| formula | space group | theory | result |
|---|---|---|---|
| BaCaSn2O6 | P4/mmm | rigid-ion Morse (force field) | polycrystalline shear modulus in the Voigt-Reuss-Hill approximation 89.58 GPa; modulus of elasticity (Hill average) 225.5 GPa; c11 283.1 GPa; c12 96.58 GPa; c13 89.29 GPa; c33 286.3 GPa |
| Ni₃PdRu₄Si₄ | Pm | PET-OMat-S (machine-learned potential) | polycrystalline shear modulus in the Voigt-Reuss-Hill approximation 78.51 GPa; modulus of elasticity (Hill average) 209.6 GPa; polycrystalline Poisson's ratio ν (Hill average) 0.335; aggregate compressional wave velocity V_P 6.009 km s⁻¹; isotropic aggregate V_S 2.995 km s⁻¹; elastic Debye temperature θ_D 429.6 K |